DFT results

formula  space group  system  method  remark  highest power factor over relaxation time (300 K) [×10¹⁰ W/(m K² s)]  highest power factor over relaxation time (600 K) [×10¹⁰ W/(m K² s)]  highest power factor over relaxation time (900 K) [×10¹⁰ W/(m K² s)]
Ba3CaPdO6  R-3c  conduction-band electrons  r²SCAN + SOC  The electrons are so heavy that they may hop rather than move in bands, which the calculation assumes  12  13  11